Computed values

With r2SCAN+rVV10//rev-vdW-DF2, we obtain for the reaction chain-C6* → 2 CCC* on Rh(211) (chain-C6: a chain of bare carbon atoms) (remark: not checked against measurements; the slab's lower magnetic state isn't used) a reaction energy (each species adsorbed separately) of -0.15 eV.
With LAK ΔSCF on r2SCAN geometries, we obtain for a Zn atom (neighbours O at 1.85, 1.86 and 1.90 Å; nearest metal Ga at 3.10 Å; 2.3 Å from the defect) at an O vacancy (charge +2; the missing O was bonded to 2 Ga and 1 Zn; nearest metals Zn at 2.3 Å, Ga at 2.5 Å, Ga at 2.7 Å, In at 3.3 Å and Ga at 3.8 Å) in low-density amorphous InGaZnO4 (5.24 g/cm³) (remark: not checked against measurements; a learned potential made the glass; includes a lasting rearrangement of the glass; without the cell's charged background, about 0.2 eV higher per unit of positive charge) a core-level Zn 2p binding-energy shift (relative to its element's mean in the defect-free film) of 0.45 eV.
With r2SCAN+rVV10, we obtain for the etch step (*Ge)2GeF2 + HF(g) + H2O(g) → (*Ge)GeF3 + *GeH + H2O(g) (HF breaking the Ge-Ge back bond, with H2O as the proton's relay; once the site has reacted with 1 HF) on Si0.5Ge0.5(100)-(2×1), with one H on each dimer atom (1.22 nm² slab cell) (remark: not checked against measurements; one random arrangement of the alloy) a co-adsorption energy of both molecules before reaction (negative if bound) of -1.06 eV, a reaction energy (from the separated reactants to the separated products) of -0.13 eV, a reaction energy (from the separated reactants to the adsorbed products, before desorption) of -0.52 eV and a desorption energy of the gaseous product of 0.39 eV.
Calculations on solid Ni(C7H14NS2)2 (C7H14NS2 has SMILES CCCN(CCC)C(=S)[S-]) (ordered representation of a disordered molecular crystal, in space group P-1, primitive cell containing 2 formula units) with rev-vdW-DF2 yield a density of 1.459 g/cm³ and a lowest optical phonon wavenumber at Γ of 31 cm-1.
With ωB97M-V//ωB97X-D3(BJ), we obtain for the gas-phase dissociation GaMe(CF3)⁺ → GaMe⁺ + CF3 (remark: not checked against measurements) a dissociation energy at 0 K of 2.27 eV.
Calculations on the gas-phase reaction Si(SiH3)(OMe)3 → Si(SiH3)(OMe)2 + OMe with PBE0-D3(BJ) yield a Si-O distance to the leaving ligand in the reactant of 1.641 Å, a total Wiberg-Mayer bond order to the leaving ligand of 0.75, a relaxed force constant of the bond that breaks of 449 N/m and an electronic dissociation energy to unrelaxed fragments of 485 kJ/mol.
With PBEsol on r2SCAN geometries, we obtain for amorphous Y2O3 with one added Na atom (q = +1 e, averaged over the simulation cells) (remark: not checked against measurements; a learned potential made the glass) a barrier to migrate 10 Å from its lowest site of 2.48 eV.
Calculations on antipolar orthorhombic (Pbca) HfO2 (clamped to the polar phase's (101) plane at +2% biaxial strain, in its own lowest orientation) with DFT-LDA (remark: not checked against measurements) yield a shortest edge of the pseudocubic cell of 4.980 Å, a middle edge of the pseudocubic cell of 5.077 Å and a longest edge of the pseudocubic cell of 5.206 Å.
Calculations on one CH4 molecule in densified SiO2 glass (site of lowest insertion energy in one supercell, nearest atom of the unperturbed glass 2.84 Å from its center, tightest contact H–O 2.25 Å) with PBE0-D3(BJ) on r2SCAN+rVV10 geometries (remark: not checked against measurements; the glass is a bond-switching model) yield a solution energy (from the free gas, negative if bound) of 0.15 eV.
Calculations on an O atom (neighbours Ga at 1.90 Å (which has 5 O), In at 2.05 Å (4 O), In at 2.20 Å (5 O), In at 2.38 Å (7 O); 2.59 Å from the defect) at an O vacancy holding one H (charge +1; as H on metal; the missing O was bonded to 3 In and 1 Zn; nearest metals Zn at 1.9 Å, In at 2.2 Å, In at 2.4 Å, In at 2.6 Å and In at 3.5 Å) in amorphous In-Ga-Zn oxide (In:Ga:Zn = 2:1:1) with LAK on r2SCAN geometries (remark: such values missed their lab check; a learned potential made the glass) yield a quadrupole coupling C_Q of ¹⁷O of 3.01 MHz and a field-gradient asymmetry η of 0.40.
Calculations on HfO2 on (001)-oriented germanium (interface 2, the lower (001) face of Ge against HfO2) with HSE (remark: one small model of the interface; this method missed its lab check) yield a valence band offset (VBM of Ge less that of amorphous HfO2) of 1.79 eV and a conduction band offset (CBM of amorphous HfO2 less that of Ge) of 3.10 eV.
Calculations on a Ni-on-Si substitution in orthorhombic platinum silicide [Pnma, orthorhombic] with RPBE (remark: not checked against measurements; the crystal distorts easily, so it may depend on the cell) yield a formation energy relative to that of Ni's most stable site (extreme Pt-rich limit, where a native defect costs no energy) of 0.59 eV, a formation energy relative to that of Ni's most stable site (extreme Si-rich limit, where a native defect costs no energy) of 1.74 eV and a formation energy relative to that of Ni's most stable site (chemical potentials midway between their two extremes) of 1.16 eV.
Calculations on a (100) superlattice of rutile TiO2 and SnO2 (2 and 1 cation planes in turn, stress-free, space group Pnn2, the ideal rutile cell's axes) with GGA-PBEsol (remark: not checked against measurements; the rutile cell can't hold a distortion that may lower it; functionals disagree on how polar it is; the cell is polar, so this may be a frozen ferroelectric's response; undoped rutile TiO2 comes out much too soft) yield an ionic polarization from formal charges of 16.0 μC/cm².
Calculations on the gas-phase reaction Mg(OiPr)2 + H2O → Mg(OH)(OiPr) + iPrOH with CCSD(T)//PBE0-D3(BJ) (remark: not checked against measurements; the saddle lies below the separated products; the reactants first form a complex; the barrier from the reactants' complex may be much higher) yield an activation enthalpy at 298 K (one step, from separated reactants) of -79.7 kJ/mol.
With transition-state theory on rev-vdW-DF2//r2SCAN+rVV10, we obtain for the reaction Ru(tmm)(CO)3 → Ru(tmm)(CO)2* + CO* (Ru(tmm)(CO)3 = tricarbonyl(trimethylenemethane)ruthenium) at a full inhibitor layer of hexafluoroacetylacetone (enol) (bound by Hhfac → C5HO2F6* + ½ H2; 2.8 per nm²) on TiN (100), bare (1.78 nm² slab cell, gas phase at 10 Pa) (remark: not checked against measurements; from a constrained structure, not a true saddle; its electronic state is in doubt; the final products' energy is unknown; with estimated vibrations) a log10 of the net rate per site in s⁻¹, ignoring competing reactions (150 °C) of -47.1, a log10 of the net rate per site in s⁻¹, ignoring competing reactions (250 °C) of -38.6 and a log10 of the net rate per site in s⁻¹, ignoring competing reactions (350 °C) of -32.7.
Calculations on a 3-atom Ir cluster on Si(100)-(2×1), with one H on each dimer atom (lowest form found, including any reaction with the surface) with rev-vdW-DF2 (remark: the same calculation in r2SCAN+rVV10 missed its lab check; may include a change of the surface itself; it reacts with the surface, and a lower structure may well be missing) yield a binding energy per atom against isolated adatoms (positive if bound) of 0.75 eV, an energy per atom relative to the bulk metal of 1.09 eV and a binding energy per atom against free atoms (positive if bound) of 6.62 eV.